VMn₂Al [Fm3̄m] | BLYP (remark: doubtful) | density of states within about 0.2 eV of the Fermi level: 0.950 states/eV per atom | mean Fermi velocity: 1.859 10⁵ m/s | spin polarisation near the Fermi level: -72.17 % | largest spin moment on one atom: 1.773 μB; vs observed: ordered moment 1.5 μB (L21, for Mn, 298 K, neutron powder diffraction)
L12 TiPd3 [Pm-3m], -1% biaxial strain in the (001) plane | revTPSS | density of states within about 0.2 eV of the Fermi level: 0.509 states/eV per atom | mean Fermi velocity: 2.209 10⁵ m/s | energy relative to the unstrained cell: 3.137 meV/atom | mean in-plane stress, positive in tension: -3.151 GPa
BeCdPb₂Bi₄ [I4̄] | DFT (LDA) | density of states within about 0.2 eV of the Fermi level: 0.251 states/eV per atom
Zr₂GaC [R3̄m] | DFT-PBEsol | density of states within about 0.2 eV of the Fermi level: 0.347 states/eV per atom | mean Fermi velocity: 5.054 10⁵ m/s | shear modulus (Hill average): 82.90 GPa | Young's modulus (Hill average): 206.6 GPa | elastic constant C11: 287.4 GPa | elastic constant C12: 68.35 GPa
YPt₅Al₂ [I4/mmm] | DFT-PBEsol | density of states within about 0.2 eV of the Fermi level: 0.213 states/eV per atom | shear modulus (Hill average): 77.74 GPa | Young's modulus (Hill average): 206.0 GPa | elastic constant C11: 280.6 GPa | elastic constant C12: 153.0 GPa | elastic constant C13: 158.5 GPa
RbKHgP [P6₃mc], constrained to the RbKNaP lattice | rVV10 | density of states within about 0.2 eV of the Fermi level: 0.745 states/eV per atom
RhCu₃ [Pmm2] | revTPSS | density of states within about 0.2 eV of the Fermi level: 0.687 states/eV per atom
MgCuO2 [Cmme], +3% uniaxial strain along [010] | rev-vdW-DF2 | density of states within about 0.2 eV of the Fermi level: 0.257 states/eV per atom